Calculated properties

r2SCAN meta-GGA predicts that Li2PbGeSe4 (I-42m) has a computed band gap of 1.92 eV.
HSE06 hybrid DFT predicts that Na2Ca2OsO6 (C2/m) has a computed band gap of 1.59 eV.
HSE06 hybrid DFT predicts that CaIn2Te4 (Cccm) has a computed band gap of 1.48 eV.
r2SCAN+rVV10 gives Tl3La2AcS6 (C2/m) a computed band gap of 2.30 eV.
HSE06 hybrid DFT predicts that rock-salt NaBr (Fm-3m) has a computed band gap of 5.50 eV. Experiment gives it a band gap of 7.5 eV (NaCl structure, approximate value).
r2SCAN meta-GGA gives Ti2Rh3In2 (R-3m) a computed band gap of 0.00 eV.
HSE06 hybrid DFT predicts that Ni2GeSe3 (P-3m1) has a computed band gap of 0.00 eV.
r2SCAN meta-GGA gives Fe4Co3Ir (P4/mmm) a computed band gap of 0.00 eV.